First-principles data

Calculations on the (100) surface of VP2O7 [P21] (ending in O over O) with r2SCAN+U yield a moment within spheres of topmost atoms (V) of 0.74 μB.

With r2SCAN+rVV10 with HSE06 band edges, we obtain for Ag vacancy in AgCuGa2Te2Se2 [C2] (in the growth that favours it most) a formation energy with Fermi level in mid gap of -0.09 eV.

Calculations on Be on In's site next to Si on In's site in zinc-blende InP [F-43m] with hybrid DFT (HSE06) yield a binding energy (positive if they attract) (Fermi level at the valence band's top) of 0.21 eV, a binding energy (positive if they attract) (Fermi level at mid-gap) of 0.21 eV, a binding energy (positive if they attract) (Fermi level at the conduction band's bottom) of 0.21 eV and a binding energy (positive if they attract) (between neutral defects) of 1.56 eV.

Calculations on Cd₄MgO₅(2 1 0) [No. 82] (terminated by O over MgCd₄O₃) with DFT (r2SCAN) yield a filled surface states above valence top of 0.12 eV and a tensile surface stress averaged over directions of -0.8 N/m.

Calculations on Nb on W's site in WMoSe4 [P-6m2] (in the growth that favours it most) with r2SCAN+rVV10 with HSE06 band edges yield a formation energy with Fermi level in mid gap of -0.23 eV.

Calculations on V on Zn's site in ZnBeSe2 [I-42d] (in the growth that favours it most) with r2SCAN with HSE06 band edges yield a formation energy with Fermi level in mid gap of 1.26 eV.

With hybrid DFT (HSE06), we obtain for calcite-type VBO₃(011̄8) (terminated by O over VBO, from the bulk band edges) an electron affinity of 3.8 eV.

Calculations on Br migration by the vacancy mechanism in SnBr2 [Pnma] (charge: -1, path: the easiest) with r2SCAN+rVV10 on a learned potential's paths yield a migration barrier of 0.32 eV.